DFT results

| Compound | Symmetry | System | Functional | Remark | Result |
|---|---|---|---|---|---|
| Si | - | Si–Bi complex (Si_i–Bi_Si), spin state with total moment 0 μB for defect charge +1 and 1 μB for defect charge 0, metastable form of the defect at charge 0 | DD-r2SCAN | such values missed their lab check | Eem for electron capture at q = +1 (vertical, if radiative) 0.17 eV; optical ionization energy (vertical) for electron detrapping from charge 0 0.32 eV; vertical emission energy for radiative capture of a hole by the defect in charge state 0 0.83 eV; vertical optical transition energy for hole ionization at q = +1 0.97 eV |
| AlN | - | Co replacing Al, net spin moment: 5 μB for charge +1, 4 μB for charge 0 | HISS | such values missed their lab check | Eem for electron capture at q = +1 (vertical, if radiative) 5.42 eV; optical ionization energy (vertical) for electron detrapping from charge 0 6.54 eV; vertical emission energy for radiative capture of a hole by the defect in charge state 0 0.08 eV; vertical optical transition energy for hole ionization at q = +1 1.20 eV |
| bixbyite In2O3 | No. 206 | Os replacing In, 6-coordinate In site, mean In–O bond length 2.18 Å, spin-only moments 2 μB (charge +3) and 3 μB (charge +2), charge +3 in a higher-lying local minimum | r2SCAN meta-GGA | one charge would lose its carrier to a band; such energies were too low in their lab check | Eem for electron capture at q = +3 (vertical, if radiative) 1.06 eV |
| InP | - | Re replacing In, net spin moment: 1 μB for charge +1, 0 μB for charge 0 | r2SCAN meta-GGA | such energies were too low in their lab check | Eem for electron capture at q = +1 (vertical, if radiative) 0.56 eV; optical ionization energy (vertical) for electron detrapping from charge 0 0.74 eV; vertical emission energy for radiative capture of a hole by the defect in charge state 0 0.29 eV; vertical optical transition energy for hole ionization at q = +1 0.47 eV |
| orthorhombic Si2N2O | No. 36 | Mn replacing Si, net spin moment: 3 μB for charge 0, 4 μB for charge -1 | HISS | such values missed their lab check | Eem for electron capture at q = 0 (vertical, if radiative) 4.10 eV; optical ionization energy (vertical) for electron detrapping from charge -1 6.15 eV; vertical emission energy for radiative capture of a hole by the defect in charge state -1 1.28 eV; vertical optical transition energy for hole ionization at q = 0 3.33 eV |
| 4H-SiC | - | vacancy–Sc complex (V_C–Sc_Si), hk configuration, C(h) and Si(k) sites, total magnetic moment 0 μ_B for q = +1 and 1 μ_B for q = 0 | r2SCAN meta-GGA | such energies were too low in their lab check | Eem for electron capture at q = +1 (vertical, if radiative) 1.04 eV; optical ionization energy (vertical) for electron detrapping from charge 0 1.92 eV; vertical emission energy for radiative capture of a hole by the defect in charge state 0 0.69 eV; vertical optical transition energy for hole ionization at q = +1 1.57 eV |
| baddeleyite-type HfO2 | - | interstitial W atom, net spin moment: 1 μB for charge -1, 0 μB for charge -2 | DD-r2SCAN | the host also self-traps holes; such values missed their lab check | vertical emission energy for radiative capture of a hole by the defect in charge state -2 4.87 eV |
| GaN | - | H–P complex (H_i–P_N), spin state with total moment 1 μB for defect charge 0 and 0 μB for defect charge -1, metastable form of the defect at charge 0 | DD-r2SCAN | one charge is never the lowest (negative U); such values missed their lab check | Eem for electron capture at q = 0 (vertical, if radiative) 0.73 eV; optical ionization energy (vertical) for electron detrapping from charge -1 2.39 eV; vertical emission energy for radiative capture of a hole by the defect in charge state -1 1.30 eV; vertical optical transition energy for hole ionization at q = 0 2.96 eV |
| GaAs | - | Au replacing Ga, net spin moment: 1 μB for charge -1, 0 μB for charge -2 | HSE06 hybrid DFT | such energies were too low in their lab check | Eem for electron capture at q = -1 (vertical, if radiative) 0.49 eV; optical ionization energy (vertical) for electron detrapping from charge -2 0.73 eV; vertical emission energy for radiative capture of a hole by the defect in charge state -2 0.62 eV; vertical optical transition energy for hole ionization at q = -1 0.86 eV |
| GaP | - | Pd replacing Ga, net spin moment: 2 μB for charge +1, 3 μB for charge 0 | HISS | the spin is unsure; such values missed their lab check | Eem for electron capture at q = +1 (vertical, if radiative) 2.25 eV; optical ionization energy (vertical) for electron detrapping from charge 0 2.53 eV; vertical optical transition energy for hole ionization at q = +1 0.29 eV |
| HfZrO4 | Pc | F on O's site, on the O site with 1 Hf + 2 Zr neighbours at a mean 2.11 Å, net spin 0 μB at charge +1 and 1 μB at charge 0, in a metastable form at charge +1 | HISS | the host also self-traps holes; such values missed their lab check | vertical emission energy for radiative capture of a hole by the defect in charge state 0 4.86 eV |
| alpha-quartz SiO2 | P3221 | Tc on Si's site, net spin 2 μB at charge +1 and 1 μB at charge 0 | r2SCAN meta-GGA | the spin is unsure; such energies were too low in their lab check | Eem for electron capture at q = +1 (vertical, if radiative) 2.59 eV; optical ionization energy (vertical) for electron detrapping from charge 0 4.95 eV; vertical emission energy for radiative capture of a hole by the defect in charge state 0 1.66 eV; vertical optical transition energy for hole ionization at q = +1 4.01 eV |
| zinc-blende ZnS | - | S-on-Zn antisite defect, net spin moment: 0 μB for charge +2, 1 μB for charge +1 | r2SCAN meta-GGA | the spin is unsure; one charge would lose its carrier to a band; such energies were too low in their lab check | Eem for electron capture at q = +2 (vertical, if radiative) 2.50 eV; vertical optical transition energy for hole ionization at q = +2 0.21 eV |
| alpha-Al2O3 | - | vanadium replacing Al, net spin moment: 2 μB for charge 0, 3 μB for charge -1 | r2SCAN meta-GGA | such energies were too low in their lab check | Eem for electron capture at q = 0 (vertical, if radiative) 1.67 eV; optical ionization energy (vertical) for electron detrapping from charge -1 3.91 eV; vertical emission energy for radiative capture of a hole by the defect in charge state -1 3.24 eV; vertical optical transition energy for hole ionization at q = 0 5.48 eV |
| alpha-quartz GeO2 | No. 152 | P replacing Ge, net spin moment: 1 μB for charge 0, 0 μB for charge -1 | HSE06 hybrid DFT | one charge is never the lowest (negative U); such energies were too low in their lab check | Eem for electron capture at q = 0 (vertical, if radiative) 0.08 eV; optical ionization energy (vertical) for electron detrapping from charge -1 2.59 eV; vertical emission energy for radiative capture of a hole by the defect in charge state -1 2.99 eV; vertical optical transition energy for hole ionization at q = 0 5.50 eV |
| monoclinic Ga2O3 | - | Se replacing O, O site, CN = 3 (Ga), d_avg = 1.91 Å, M = 1 μB (q = +3), 0 μB (q = +2) | HSE06 hybrid DFT | one charge is never the lowest (negative U); such energies were too low in their lab check | Eem for electron capture at q = +3 (vertical, if radiative) 2.17 eV |